harmonic transition-state theory on rev-vdW-DF2 predicts that the dissociation step *CNH → *NH + *C on the (10-11) facet of Ru (remark: this method missed its lab check on barriers) has a log10 of the forward rate constant in s⁻¹ (200 °C) of 4.4, a log10 of the forward rate constant in s⁻¹ (300 °C) of 5.9, a log10 of the forward rate constant in s⁻¹ (400 °C) of 6.9 and a log10 of the backward rate constant in s⁻¹ (300 °C, per site at unit coverages) of -4.6.
harmonic transition-state theory on r2SCAN+rVV10//rev-vdW-DF2 predicts that the reaction MoH2Cp2* + H* → MoHCp2* + H2* on Mo(110) precovered with 4.6 H per nm² (cell cross-section 1.75 nm^2) (remark: the same calculation in rev-vdW-DF2 missed its lab check on clean surfaces' barriers; only an estimate, as no saddle converged; may be too fast, as any rise to the separated fragments isn't counted) has a log10 of the forward rate constant in s⁻¹ (200 °C, per site at unit coverages) of -14.1, a log10 of the forward rate constant in s⁻¹ (300 °C, per site at unit coverages) of -9.3 and a log10 of the forward rate constant in s⁻¹ (400 °C, per site at unit coverages) of -6.0.